Formula  Space group  System  Method  Result
hexagonal TaPd2Al  P6_3/mmc  -  r2SCAN  average DOS within approximately ±0.2 eV of the Fermi level 0.591 states/eV per atom
tetragonal La2TiZnAs2O2  P-4m2  lattice fixed to that of La2TiZnSb2O2  PBEsol+U  average DOS within approximately ±0.2 eV of the Fermi level 0.559 states/eV per atom
NbPt2Se4Te2  Cm  +1% uniaxial strain along [010]  r2SCAN+rVV10  average DOS within approximately ±0.2 eV of the Fermi level 0.469 states/eV per atom; E_strain 0.716 meV atom⁻¹; uniaxial normal stress (compression negative) 0.956 GPa
SrRh2SiGe  I4mm  -  HSE06  average DOS within approximately ±0.2 eV of the Fermi level 0.227 states/eV per atom